DFT results

Crystal, Symmetry, Case, Theory, Remark, Result
"He–Cu pair (neutral atoms, isolated)", -, "different orbitals for different spins, lowest state found", scalar-relativistic r²SCAN, -, expectation value of S² at a separation of 2 Å 0.75; expectation value of S² at a separation of 2.2 Å 0.75; expectation value of S² at a separation of 2.4 Å 0.75; expectation value of S² at a separation of 2.6 Å 0.75; expectation value of S² at a separation of 2.8 Å 0.75
bare (010)-oriented β-Ga2O3 surface, -, "O atom (in C5HF6O2; bonded to C, and to Ga of the surface) of reacted hexafluoroacetylacetone (enol) (split into C5HF6O2 (on Ga and O) and H (on O)), at a coverage of 0.73/nm²", HSE06 ΔSCF on r²SCAN+rVV10 geometries, "its lab check passed, but had no case like this; the surface is metastable, as it has a lower form; other products may be lower", "O 1s BE (vs. E_vac of the adsorbate-free surface, one-point calibration to experiment) 537.40 eV; ΔBE(O 1s) vs. the substrate peak 1.11 eV"
non-crystalline In–Ga–Zn oxide with [In]:[Ga]:[Zn] = 5:1:6, -, "In atom (bonded to 6 O at 2.11 to 2.29 Å), defect-free quenched configuration #2", r²SCAN with semicore states, "such values missed their lab check, which had only other elements; a learned potential made the glass", ¹¹⁵In quadrupolar coupling constant C_Q -112 MHz
amorphous Al2O3 surface with an OH density of 7.2 nm⁻², -, "reaction O-H* + MoO2Cl2 → O-MoO2Cl* + HCl at a full inhibitor layer of (dimethylamino)trimethylsilane (bound by SiMe3(NMe2) + H* → SiC3H9* + C2H7N; 2.7 per nm²), less one molecule per cell,, 1.11 nm² periodic slab, gas held at 10 Pa", transition-state theory on rev-vdW-DF2//r²SCAN+rVV10, not checked against measurements; one patch of a glass that a learned potential made; the slab has a lower form; with estimated vibrations, "Arrhenius activation energy referenced to the adsorbed state at 400 °C 0.69 eV; log10 of the first-order rate constant for reaction of the adsorbed species, in s⁻¹, at 400 °C 8.1; log10(k_rev/s⁻¹) at 400 °C 10.0; decadic logarithm of the reaction probability per incident molecule at 400 °C -0.3"
single Ta adatom at an A step (with a square microfacet) of Ru(0001), -, -, RPBE, the same calculation in r2SCAN+rVV10 missed its lab check on metal adatoms, "step-foot adsorption energy, E_ads = E(slab+atom) − E(slab) − E(atom) -8.078 eV"
β-Si3N4, -, "Ti_Si–H_i, charge -2, spin 1/2, about Cs symmetry, nucleus: N with 2 Si at 1.67 Å and 1 Ti at 1.93 Å, 1.93 Å from the atom with the most spin", HSE06 hybrid DFT, -, ¹⁴N principal hyperfine coupling constant (smallest in magnitude) -2.94 MHz; principal component of A(¹⁴N) with the second-largest magnitude -3.37 MHz; A(¹⁴N) principal value (largest in magnitude) -4.17 MHz; core-polarization contribution to the ¹⁴N isotropic hyperfine coupling constant 0.85 MHz
amorphous SiO2 surface with an OH density of 4.1 nm⁻², -, "reaction O-SiH3* + H2O → O-SiH2(OH)* + H2 (co-reactant's ligand exchange; following O-H* + SiH3(NiPr2) → O-SiH3* + HNiPr2; the grafted Si is bonded to one O of the surface), 1.45 nm² surface cell", transition-state theory on rev-vdW-DF2//r²SCAN+rVV10, r2SCAN+rVV10 missed its lab check on barriers; one patch of a glass that a learned potential made, "log₁₀ of the rate of crossing the barrier from the gas, per free site, in s⁻¹, at p = 1 Torr and T = 100 °C -6.5; log₁₀ of the rate of crossing the barrier from the gas, per free site, in s⁻¹, at p = 1 Torr and T = 200 °C -5.2; log₁₀ of the rate of crossing the barrier from the gas, per free site, in s⁻¹, at p = 1 Torr and T = 300 °C -4.4; log₁₀ of the rate of crossing the barrier from the gas, per free site, in s⁻¹, at p = 1 Torr and T = 400 °C -3.8; log10 of the rate coefficient in s⁻¹ for crossing the barrier out of the adsorbed state at 100 °C -3.8; log10 of the rate coefficient in s⁻¹ for crossing the barrier out of the adsorbed state at 200 °C -0.9"
"Si(100)-(2×1), with one H on each dimer atom", -, "Sn atom (in Cl3Sn; bonded to 3 Cl, and to Si of the surface) of reacted SnCl4 (split into Cl3Sn (on Si) and Cl (on Si)), coverage 0.85 per nm²", r²SCAN ΔSCF on r²SCAN+rVV10 geometries, "its lab check passed, but had no case like this; its calibration, in a metal, may not carry over; other products may be lower", "Sn 3d5/2 BE (vs. E_vac of the adsorbate-free surface, one-point calibration to experiment) 491.60 eV"
solid Fe2(CO)6(S2), -, "molecular crystal, space group P-1, 2 formula units per primitive cell", rev-vdW-DF2, this method missed its lab check on differences between like compounds; this functional's sublimation energies depend on the pseudopotentials, sublimation energy at 0 K without ZPE 86.9 kJ mol⁻¹; molar enthalpy of sublimation at T = 298 K 82.1 kJ mol⁻¹; ΔE (crystal → unrelaxed gas-phase molecules) 87.9 kJ mol⁻¹; intramolecular energy change on going from the crystal conformation to the relaxed gas-phase conformation -1.0 kJ mol⁻¹
chlorine substituting for oxygen in amorphous gallium zinc oxide with Ga:Zn = 1:5, -, "O site, originally CN = 4 with r(O–Zn) = 1.82, 2.05, 2.12, 2.18 Å", HSE06 hybrid DFT, a learned potential made the glass; not checked against measurements; one site in one model; in a larger cell the conduction band may take its electrons, E_CBM - E(+/-) -0.24 eV
one Sb atom on free-standing pristine hexagonal bilayer SiO2, -, -, RPBE on r²SCAN+rVV10 geometries, not checked against measurements; the top is a crossing of two electronic states; assumes that the spin changes freely, out-of-plane migration barrier through the layer from the landing site 3.49 eV
wurtzite-structure AlN containing 33.3 at.% calcium and 16.7 at.% tantalum relative to total cations, -, "fully relaxed, single Al24Ca16Ta8N48 SQS, single domain", DFT-LDA, not checked against measurements, C11 192 GPa; C12 122 GPa; C13 92 GPa; C33 94 GPa; C44 71 GPa
bare anatase TiO2(101), -, "etch step *Ti + *OH + HF(g) → *Ti-F + H2O(g) (HF turning OH into H2O; once the site has reacted with 1 HF), 1.16 nm² surface cell", rev-vdW-DF2//r²SCAN+rVV10, not checked against measurements; the barrier may be largely the molecule's release from another site, "forward activation barrier starting from the adsorbed reactant 0.35 eV; relative energy of the transition state, with the separated reactants as zero -0.33 eV; reverse barrier height referenced to the adsorbed products 0.53 eV"
"substrate-free HfO2 film 6 cation layers thick, cut parallel to the (100) plane of the non-polar Pbcn crystal", -, "indices based on a 4.9 × 5.7 × 5.2 Å unit cell, -3% in-plane biaxial strain, no adsorbates", PBEsol on r²SCAN+rVV10 geometries, not checked against measurements, energy of the equally strained parent crystal relative to the unstrained bulk monoclinic (P21/c) phase 165.1 meV per cation
"substitutional hydrogen on an oxygen site, H_O, in amorphous indium gallium zinc oxide (In:Ga:Zn = 1:1:4)", -, -, HSE06 hybrid DFT, a learned potential made the glass; not checked against measurements, "reaction energy per H for filling the vacancy with H from H2(g), standard deviation over sites (q = 0 empty, q = +1 filled, EF at CBM) 0.21 eV; reaction energy per H for filling the vacancy with H from H2(g), standard deviation over sites (q = +2 empty, q = +1 filled, EF at CBM) 0.24 eV"
fcc Ir, -, "Ga_Ir–Vac_Ir, most stable configuration on the diffusion path", r2SCAN meta-GGA, the same calculation in PBEsol missed its lab check, relaxation volume ΔV_rel -5.1 Å3
InGaZnO4 (amorphous), -, "O atom (bonded to 2 In and 1 Ga; 2.55 Å from the defect) at interstitial H (charge -1; as H on metal; nearest metals Zn at 1.7 Å, In at 1.8 Å, Ga at 2.9 Å, Zn at 3.0 Å and In at 3.2 Å)", LAK on r²SCAN geometries, such values missed their lab check; a learned potential made the glass; usually not the lowest form at this charge; includes a lasting rearrangement of the glass, ¹⁷O QCC (C_Q) 4.49 MHz
bare NiAl(110) versus amorphous SiO2 with 4.1 OH per nm², -, "initial uptake of bis(cyclopentadienyl)ruthenium with no inhibitor, precursor at 10 Pa", transition-state theory on r²SCAN+rVV10 (no better than guessing on published processes), "this method missed its lab check on sticking probabilities; first steps on ideal surfaces, not a film's selectivity; one patch of a glass that a learned potential made; the slab has a lower form; this approach missed its lab check on selectivity; uptake on NiAl(110) may be too high", decimal log of the ratio of uptake rates on NiAl(110) and on SiO2 at 150 °C 13.9; decimal log of the ratio of uptake rates on NiAl(110) and on SiO2 at 250 °C 10.4; decimal log of the ratio of uptake rates on NiAl(110) and on SiO2 at 350 °C 8.2
amorphous phase of Al2SiO5, -, "one H2O molecule, energetically preferred site in one glass model, centered 2.22 Å from the nearest atom of the unperturbed network, closest approach H–O at 1.71 Å, guest at rest", r²SCAN+rVV10, "a learned potential made the glass; for the intact gas, which may also react with the glass", highest harmonic normal-mode frequency of the gas species with the glass network fixed 3190 cm^-1; 2nd highest harmonic eigenfrequency of the guest with the glass immobilised 3080 cm^-1; harmonic vibrational frequency of the guest's 3rd highest mode with the glass atoms frozen 1650 cm^-1; 4th highest harmonic frequency of the guest (host atoms fixed) 1020 cm^-1; 5th highest harmonic frequency of the guest (host atoms fixed) 940 cm^-1; 6th highest harmonic frequency of the guest (host atoms fixed) 600 cm^-1
C40 NbSi2, P6222, r2SCAN structure, PBEsol + Boltzmann transport with a constant mean free path, the same calculation in r2SCAN missed its lab check; the mean Hall coefficient's sign depends on the scattering that is assumed, "ordinary RH (B ∥ a, B → 0, 295 K) 1.28 ×10⁻¹⁰ m³/C; low-field ordinary Hall coefficient RH at 295 K for B ∥ c 3.52 ×10⁻¹⁰ m³/C; orientationally averaged weak-field ordinary Hall coefficient at 295 K 2.03 ×10⁻¹⁰ m³/C"
bare W(110) surface, -, "reaction Hf(OiPr)4 → C12H27HfO4* + H* (by C-H scission; Hf(OiPr)4 = tetraisopropoxohafnium) at a full inhibitor layer of acetylacetone (enol) (bound by Hacac → C5H7O2* + ½ H2; 2.7 per nm²), 1.48 nm² supercell", rev-vdW-DF2//r²SCAN+rVV10, not checked against measurements, "transition-state level, with the zero of energy at the separated reactants 1.53 eV; ETS − EIS, with the adsorbed state as initial state (IS) 2.28 eV; shift of the transition-state energy by the inhibitor, inhibited less uninhibited surface, each at its best site 4.30 eV; reaction energy before product desorption, relative to the separated reactants 0.84 eV"
substitutional Al at a site 1.2 Å below the Rh(110) surface, -, -, RPBE on rescaled rev-vdW-DF2 geometries, "the same calculation in rev-vdW-DF2 missed its lab check on pure metals; reference state: run without spin, though it may be magnetic", energy of the impurity at this site relative to the same kind of site 5.2 Å deep (negative means more stable here) -0.18 eV
aqueous ligand exchange [La(H2O)9]³⁺ + C2O4²⁻ → [La(C2O4)(H2O)6]⁺ + 3 H2O, -, "ligand, in any protonation state: oxalate", r²SCAN-D4/SMD//B3LYP-D4 with 12 explicit outer waters, the same calculation in ωB97M-V/SMD missed its lab check; the method's mean absolute error on like measurements is 1.9 log units, log K for binding at 25 °C 7.2
the reaction CH3C(CH)N* → CH2C(CH)N* + H* on Mo(111), -, -, optB88-vdW//rev-vdW-DF2, the same calculation in rev-vdW-DF2 missed its lab check, forward activation barrier from the adsorbed reactant 1.01 eV